DFT results

a shorted capacitor of polar (Pca21) Hf0.5Zr0.5O2 (001) between RuAl(110) electrodes, 8 cation planes thick, ordered alloy, CsCl-type RuAl strained to fit the film, abrupt single-domain model, polarization counted from cubic fluorite, with 1/2 O added for each outermost cation at its top interface, polarized toward the top interface
functional: r2SCAN+rVV10
remark: not checked against measurements
fraction of the bulk out-of-plane polarization retained at the center of the film: 100 %